Task: estimate the HISS result for substitutional Zn on an Si site near the amorphous SiO$_{2}$/amorphous InGaZnO$_{4}$ interface (d = 2.3 Å from interface 1 into a-SiO$_{2}$, local coordination 4 × O) (remark: one site in one model; shallow levels aren't counted; includes a wider rearrangement of the stack).
Answer: preferred charge state for a Fermi level at the valence band top of amorphous InGaZnO$_{4}$ 2 e and equilibrium charge state at E$_{F}$ = E$_{C}$ in a-InGaZnO$_{4}$ -2 e

Task: estimate the TASK result for C on O's site near the interface of amorphous Al2O3 on amorphous InGaZnO4 (2.8 Å into the amorphous InGaZnO4 from interface 1) (remark: one site in one model; shallow levels aren't counted; includes a wider rearrangement of the stack).
Answer: preferred charge state for a Fermi level at the valence band top of amorphous InGaZnO$_{4}$ 6 e and equilibrium charge state at E$_{F}$ = E$_{C}$ in a-InGaZnO$_{4}$ 4 e